First-principles data

GeSSe (P3m1), sheet, 4-layer by DFT-HSE06 (remark: doubtful: the step to a band edge, which was taken from another method's bands, may not hold here) => conduction band minimum below the vacuum level 6.21 eV
rock-salt tin telluride (001), 9.6 Å thin film by SCAN => conduction band minimum below the vacuum level 3.92 eV; vs measured: SnTe (Fm-3m): electron affinity 4.2 eV (8e+20 carriers per cm³, from Al-Al2O3-SnTe junction, tunnelling)
Si3GeC2O2S2 (P1) by DFT-PBE => enthalpy of formation -0.63 eV atom⁻¹
TiTa2Ge2Si4 (C2), neutral Ti_Si (next to 5 Si, 2 Ta and 3 Ti), vs. pure elements, 27 atoms/cell by PET-OMAD-S (machine-learned potential) => E_form 0.88 eV
PbCdHgSeTe2 (Cm) by DFT-r2SCAN => average volume per atom 33.8 Å³ per atom
hafnium titanate (100) (Pmma), 7.8 Å thin film by PET-OMAD-S (machine-learned potential) => E_surf 0.86 J/m²
lithium telluride, (111) film, ≈11 Å thick, Li → Cu substitution at the outermost Li sites by SCAN => calculated energy band gap 1.11 eV
SnSi3 (010) (Fmm2), H-terminated 9.7 Å slab by DFT-PBE => conduction band minimum below the vacuum level 3.77 eV
Cd3Hg2Se5 (100) (I-4m2), 8.7 Å thin film by DFT-PBEsol => conduction band minimum below the vacuum level 4.59 eV
Pb3S2Se (P-3m1), (10-10) surface, 11.0 Å film by RPBE => conduction band minimum below the vacuum level 3.84 eV
InGa3S4 (P3m1), P_S (site 2 of 4), 1 out of 16 by r2SCAN+D3(BJ) => unit-cell edge length a 3.666 angstrom, lattice constant c 15.43 angstrom, average distance from the impurity site to the 3 nearest atoms 2.306 angstrom, per-atom volume change ΔV/V0 -0.418 %
MgAg2 (Immm), (001) surface, 13.3 Å film by DFT (LDA) => work function Φ 4.56 eV
Ba2SrSi6 (P-1), neutral Sr_i, supercell of 36 atoms by DFT-r2SCAN => largest displacement of a host atom 0.963 angstrom
Mg4ZnO5 (R-3m), F_O (site 3 of 3), 1 out of 20 by r2SCAN0 (remark: doubtful) => net spin magnetization integrated over the cell 0.500 μ_B, maximum spin magnetic moment on a single atom 0.049 μ_B
CdI2-type magnesium iodide (P-3m1), sheet, 3-layer by PBE+D3(BJ) => VBM depth below vacuum 6.32 eV
Cu2ClI (Pmc21), (010) surface, 7.0 Å film by DFT-PBE => E_surf -0.01 J/m²